Computed values

Crystal; Space group; System; Theory; Volume change on inserting one Na atom [Å^3]; Na-induced change in net cell magnetic moment (one atom added) [Bohr magnetons]
In2AlN3; Cmc2_1; sodium interstitial (Na(i)); DFT (r2SCAN); 13.4; 0.00
α-SrAl2O4; -; sodium interstitial (Na(i)); DFT (r2SCAN); 14.7; 0.00
MgHg2Cd2Te5; I-4m2; sodium interstitial (Na(i)); r²SCAN+rVV10; 24.2; 0.00